Al4BaO7 (space group Pmn21); GGA-PBEsol; bulk modulus 38 GPa